## Al(N(CH3)2)2(MeCp) adsorbed on Al-terminated D023-ZrAl3(110)
rev-vdW-DF2 results
C-N bond length within the adsorbate: 1.48 Å